Simulation summary

According to r2SCAN+rVV10//rev-vdW-DF2, the reaction Hf(HN(CH3)2)(N(CH3)2)(NH2)(Cp)* → Hf(N(CH3)2)(NH2)(Cp)* + HN(CH3)2* on Hf/N-terminated HfN(100) (remark: this method puts whole depositions too far uphill) has a reaction energy (each species adsorbed separately) of -0.51 eV. According to optB88-vdW//rev-vdW-DF2, the reaction HMe-amd* → Me-amd* + H* on Al-terminated NiAl(100) (HMe-amd: N,N'-dimethylacetamidine, Me-amd: N,N'-dimethylacetamidinate) (remark: not checked against measurements) has a reaction energy (each species adsorbed separately) of -0.42 eV. According to optB88-vdW//rev-vdW-DF2, the reaction HCN* → CN* + H* on Al/Cu-terminated η2-CuAl(001) (axes b < c < a) (remark: not checked against measurements) has a reaction energy (each species adsorbed separately) of -0.19 eV. According to rev-vdW-DF2, CH2CCHCCH2* → CH2CCCCH2* + H* on the Sc/Si-terminated ScSi(010) surface (lattice constants c < a < b) (remark: not checked against measurements) has a reaction energy (each species adsorbed separately) of 0.12 eV. According to RPBE//r2SCAN+rVV10, the reaction SiH3* → SiH2* + H* (further dissociation; following SiH4 → SiH3* + H*; the grafted Si is bonded to three Ta of the surface) on Ta(110) surface, no adsorbates or surface termination groups (lateral cell area of 1.23 nm²) (remark: not checked against measurements) has a reaction energy of -0.49 eV and a reaction energy (to the product, at the best site found) of -0.87 eV. According to r2SCAN+rVV10//rev-vdW-DF2, the reaction Si2H6* + I* → SiH3SiH2* + HI* on Si-terminated Mo3Si(110) precovered with 5.9 I per nm² (1.35 nm² cell) (remark: not checked against measurements; it may split as it lands) has a reaction energy (each species adsorbed separately) of 0.07 eV. According to rev-vdW-DF2, the reaction HCHO* → HCO* + H* on Si/Ti-terminated Ti5Si3(0001) (remark: not checked against measurements; the program warned about an electronic state) has a reaction energy (each species adsorbed separately) of -1.19 eV. According to rev-vdW-DF2, Co(PF3)(a) → Co(a) + PF3(a) on the (110) face of CoSi2 exposing both Co and Si (remark: this method puts whole depositions too far uphill) has a reaction energy (each species adsorbed separately) of -0.19 eV. At the r2SCAN+rVV10//rev-vdW-DF2 level, the reaction Ru(chd)(CO)3* → Ru(cyclo[CH2CHCHCHCHCH])(CO)3* + H* on Ru/Si-terminated CsCl-type RuSi(110) (chd: 1,3-cyclohexadiene) (remark: this method puts whole depositions too far uphill; an adsorbate's ring lies on the surface, and has nearly left its metal) shows a reaction energy (each species adsorbed separately) of 0.04 eV. At the rev-vdW-DF2//r2SCAN+rVV10 level, the reaction O-H* + SiCl4 → O-SiCl3* + HCl (first ligand exchange) on hydroxylated C-type (bixbyite) In2O3(111) with 3.4 bridging OH per nm² (lateral cell size 1.78 nm²) (remark: not checked against measurements) shows a reaction energy (from the separated reactants to the separated products) of -0.91 eV, a reaction energy (from the separated reactants to the adsorbed products, before desorption) of -1.19 eV and a desorption energy of the gaseous product of 0.28 eV. According to r2SCAN+rVV10, the reaction O-H* + TiCl4 → O-TiCl3* + HCl (first ligand exchange) on hydroxylated monoclinic HfO2(-111), with 2.3 terminal OH, 2.3 bridging OH and 2.3 H2O per nm² (1.31 nm² cell) (remark: not checked against measurements; other bonds change too) has a reaction energy (from the separated reactants to the separated products) of -1.29 eV, a reaction energy (from the separated reactants to the adsorbed products, before desorption) of -1.80 eV and a desorption energy of the gaseous product of 0.51 eV. At the r2SCAN+rVV10//rev-vdW-DF2 level, the reaction AlCl3* → AlCl2* + Cl* on Ni(111) (remark: this method puts whole depositions too far uphill) shows a reaction energy (each species adsorbed separately) of -0.22 eV. At the rev-vdW-DF2//r2SCAN+rVV10 level, the reaction CH3* + H* → CH4(g) (recombinative desorption) at an adatom and the nearest rest atom (Ge-CH3 and Ge-H) on otherwise clean adatom-reconstructed Ge(111)-2×2 surface (lateral cell area of 1.66 nm²) (remark: not checked against measurements) shows a reaction energy (to the separated products) of -0.08 eV, a reaction energy (to the adsorbed products, before desorption) of -0.16 eV and a desorption energy of the gaseous product of 0.08 eV. At the rev-vdW-DF2 level, AlHBr* → AlBr* + H* on the Al-terminated D0₂₃ ZrAl3(110) surface (remark: this method puts whole depositions too far uphill) shows a reaction energy (each species adsorbed separately) of 0.10 eV. According to rev-vdW-DF2, the reaction N2H4* → 2 NH2* on Ir(211) precovered with 1.6 (MeCp) per nm² (lateral cell area: 1.82 nm²) (remark: not checked against measurements) has a reaction energy (each species adsorbed separately) of -2.48 eV. According to rev-vdW-DF2//r2SCAN+rVV10, the etch step (*N)3SiF + H(g) → (*N)2SiF• + *NH (H• breaking the Si-N back bond, from the N side) on F/NH-terminated a-Si3N4 (4.3 F/nm², 4.3 NH/nm²) (initial Si coordination: F at 1.58, N at 1.73, N at 1.77, N at 1.80 Å, bond broken: 1.73 Å, lateral cell area 1.16 nm²) (remark: not checked against measurements; its edge-sharing tetrahedra may be unusually reactive; one patch of a glass that a learned potential made; one site of one small amorphous model; other bonds change too; the surface is metastable, as it has a lower form) has a reaction energy (from the separated reactants to the product) of 0.93 eV.